Simulation summary

crystal; space group; functional; result
Mg₃Cu₂Si₄O₁₄; No. 15; r2SCAN with spin–orbit coupling; "valence spin splitting 0.00 meV; valence spin splitting coefficient α 0.00 eV Å; conduction spin splitting 0.00 meV; conduction spin splitting coefficient α 0.00 eV Å"
C₁₁H₁₇N₃O₃; No. 7; r2SCAN with spin–orbit coupling; "valence spin splitting 0.00 meV; conduction spin splitting 0.00 meV"
Al₂GaScS₆; No. 15; r2SCAN with spin–orbit coupling; "valence spin splitting 0.00 meV; valence spin splitting coefficient α 0.00 eV Å; conduction spin splitting 0.00 meV; conduction spin splitting coefficient α 0.00 eV Å"
barium hexafluoronickelate(IV); No. 166; r2SCAN with spin–orbit coupling; "valence spin splitting 0.00 meV; valence spin splitting coefficient α 0.00 eV Å; conduction spin splitting 0.00 meV; conduction spin splitting coefficient α 0.00 eV Å"
KSr2BiF8; I4/mmm; r2SCAN with spin–orbit coupling; "valence spin splitting 0.00 meV; valence spin splitting coefficient α 0.00 eV Å; conduction spin splitting 0.00 meV; conduction spin splitting coefficient α 0.00 eV Å"
CdAgRbCl₄; No. 11; r2SCAN with spin–orbit coupling; "valence spin splitting 0.00 meV; valence spin splitting coefficient α 0.00 eV Å; conduction spin splitting 0.00 meV; conduction spin splitting coefficient α 0.00 eV Å"
C₂₆H₂₂O₁₀; No. 2; r2SCAN with spin–orbit coupling; "valence spin splitting 0.00 meV; valence spin splitting coefficient α 0.00 eV Å; conduction spin splitting 0.00 meV; conduction spin splitting coefficient α 0.00 eV Å"
Rb2NaTl3Cl6; C2/m; r2SCAN with spin–orbit coupling; "valence spin splitting 0.00 meV; valence spin splitting coefficient α 0.00 eV Å; conduction spin splitting 0.00 meV; conduction spin splitting coefficient α 0.00 eV Å"